DFT results

DFT (r2SCAN) predicts that V2Ru (space group P-3m1, No. 164) has a formation energy of -0.4 eV/atom.
PBEsol+U gives GdAuCu4 (space group F-43m) a calculated band gap of 0.0 eV.
WC gives molybdenum iron boride (space group P4/mbm, No. 127) a density of states within about 0.2 eV of the Fermi level of 0.525 states/eV per atom, a spin polarisation near the Fermi level of -33.33 % and a largest spin moment on one atom of 1.681 μB.
SevenNet-0 (machine-learned potential) gives Pb7STe6 (space group C2/m, No. 12) a volume of 34 Å³/atom.
DFT (PBEsol) predicts that AgLi2IrH6 (space group P-3m1) (+0.5% biaxial strain in the (0001) plane) has a volume of 10 Å³/atom.
hybrid DFT (HSE06) gives TaCr4Al3 (space group P4/mmm, No. 123) a calculated band gap of 0.0 eV.
EAM (force field) predicts that gamma′-TaCo3 has a shear modulus (Hill average) of 81.36 GPa, a Young's modulus (Hill average) of 217.8 GPa, an elastic constant C11 of 289.9 GPa, an elastic constant C12 of 193.0 GPa, an elastic constant C44 of 115.2 GPa and a Poisson's ratio (Hill average) of 0.339.
SevenNet-0 (machine-learned potential) predicts that Tl2Li2SeTe (space group P4mm, No. 99) has a formation energy of -0.8 eV/atom.
DFT (r2SCAN) predicts that Cs2Sn2STe2 (space group C2/m, No. 12) has a density of 4.493 g/cm³, a mean distance to the nearest neighbour of 2.978 Å, a lattice constant a of 14.14 Å, a lattice constant b of 6.107 Å, a lattice constant c of 8.247 Å and a β of the conventional cell of 124.9 °.
DFT-LDA predicts that Zr3N2 (space group R-3c, No. 167) (remark: doubtful: it includes the strain energy of another functional's geometry) has a formation energy of -1.8 eV/atom.
DFT (PBEsol) predicts that Mn3Ge (space group P63/mmc, No. 194) (under an applied pressure of 16 GPa) has a volume of 11 Å³/atom.
WC predicts that cobalt monoaluminide (space group P213, No. 198) (remark: doubtful: the average over energy may be far from the value at the Fermi level itself, and can even change the other way) has a density of states within about 0.2 eV of the Fermi level of 0.806 states/eV per atom.
TPSS predicts that In4PAsSb2 (space group Amm2, No. 38) (under an applied pressure of 1 GPa) has a volume of 31 Å³/atom.
DFT (r2SCAN) predicts that L12 Fe3Ga (space group Pm-3m) (-0.75% uniaxial strain along [111]) has a calculated band gap of 0.0 eV.
PET-MAD-S 1.6 (machine-learned potential) predicts that MgSn3C4N8 (space group R-3m, No. 166) (remark: without LO-TO splitting) has a highest zone-center phonon of 1922 cm-1.
MACE-MPA-0 (machine-learned potential) predicts that Ir2Ga2Ge (space group P-3m1) (remark: doubtful: it relaxed to a cell whose proportions differ from the given one's by over 8%) has a bulk modulus of 172 GPa.
r²SCAN50 gives Cs2KTbCl6 (space group P4/mmm, No. 123) (P4/mmm site ordering, fraction of unlike pairs = 67%) a calculated band gap of 0.0 eV.
PET-MAD-S 1.6 (machine-learned potential) predicts that LiVTe2 (space group P63/mmc, No. 194) has a lowest optical phonon at the zone centre (negative if imaginary) of 36.95 cm⁻¹.
DFT (PBEsol) gives MnPtPd2 (space group P4/mmm) (remark: without LO-TO splitting) a highest zone-center phonon of 228 cm-1.
DFT (r2SCAN) predicts that MnAg8Cu2 (space group C2/m) has a density of 9.781 g/cm³, a mean distance to the nearest neighbour of 2.748 Å, a lattice constant a of 14.36 Å, a lattice constant b of 4.031 Å, a lattice constant c of 6.406 Å and a β of the conventional cell of 106.9 °.
PET-MAD-S 1.6 (machine-learned potential) predicts that Y5SeP4 (space group R-3m, No. 166) (remark: without LO-TO splitting) has a highest zone-center phonon of 295 cm-1.
r²SCAN-L predicts that LaPt2As (space group I-42d, No. 122) (remark: doubtful: the gap is so narrow that the bands may be crossed or inverted) has a calculated smallest direct gap of 0.489 eV.
DFT (r2SCAN) gives Sr2Cu3O5 (space group Cmmm, No. 65) ((010)-plane biaxial strain: +2%, cell clamped out of plane) a density of states within about 0.2 eV of the Fermi level of 0.320 states/eV per atom, an energy relative to the unstrained cell of 7.439 meV/atom and a mean in-plane stress, positive in tension of 4.307 GPa.
rev-vdW-DF2 predicts that PtW2Te3Se3 (space group R3, No. 146) has a formation energy of 0.0 eV/atom.